First-principles data

Compound; Space group; Case; Theory; Remark; Result
Cs₂KSb; F4̄3m, #216; -; r²SCAN+rVV10; -; "G-modulus 8 GPa; Young's modulus (Y) 20 GPa"
KInSb₄; Pnma, #62; -; HSEsol; -; "calculated E_g^dir 0.70 eV; calculated E_g (with SOC) 0.57 eV; D_calc 5.16 g/cm³; energy relative to the most stable decomposition products 0 meV per atom"
GdAlNb₂O₆; Ima2, #46; (010) face; DFT-r2SCAN; may be polar; surface energy per unit area 1.38 J/m²
Al₅SiAs₄; I4̄, #82; -; DFT-r2SCAN; -; "D_calc 3.33 g/cm³; energy relative to the most stable decomposition products 126 meV per atom; cohesive energy per atom 3.79 eV atom⁻¹; density of states at the Fermi level 0.42 per eV per atom"
Cu2Pd3O5; Cccm; temperature: 300; r²SCAN+U; -; "Γ_4ph/Γ_total of heat-carrying phonons at room temperature (r2SCAN+U, BTE) 10.0 %; r2SCAN+U BTE phonon MFP at 50% thermal conductivity accumulation at room temperature 185.2 nm; increase in κ_L for isotopically pure versus natural material at room temperature in r2SCAN+U 6.4 %"
Ni₂CrMoO₈; Amm2, #38; -; DFT-r2SCAN; -; total magnetic moment per atom 0.00 μB/atom
MgGa₂Se₄; I4̄, #82; -; DD-r²SCANH with spin-orbit coupling; -; E_g^dir − E_g (DD-r2SCANH) 0.00 eV
Sc3Si2Se; Pmmn; spin-orbit: if heavy; DFT-r2SCAN; -; 300 K resistivity of 8-nm-wide square nanowires from r2SCAN, corrected for spin-orbit interaction where applicable 23.7 μΩ·cm